First-principles data

Compound	Symmetry	Case	Theory	Result
Ti$_2$Fe$_3$As$_2$	R3m, #160	-	vdW-DF2	elastic stiffness coefficient c$_{13}$ 100.3 GPa; elastic stiffness coefficient c$_{33}$ 241.6 GPa; elastic stiffness coefficient c$_{44}$ 72.58 GPa; VRH Poisson's ratio 0.286
ordered Sc$_{0.25}$In$_{0.5}$Al$_{0.25}$N(11$\bar{2}$0) surface	R3m, #160	7.9-Å-thick slab	r2SCAN+D3(BJ)-ATM	WF 4.4 eV